r2SCAN gives CuMg2(PO4)2 [P-1] an effective mass of holes at 13° to the a-axis of 3.6 m_0, a hole effective mass mh* at 17° from the b* axis of 9.0 m_0 and a hole effective mass at 15 degrees from the crystallographic c direction of 20 m_0.